## C on Si's site with added H near the interface of nitrided SiO2 on 4H-SiC(11-20), 6.8 Å into the 4H-SiC from interface 1
TASK results
remark: one site in one model; the passivant doesn't stay bonded at the defect; the same calculation in HSE06 missed its lab check
(+1/0) charge transition level above the VBM of 4H-SiC: 1.25 eV
(0/-1) charge transition level above the VBM of 4H-SiC: 2.37 eV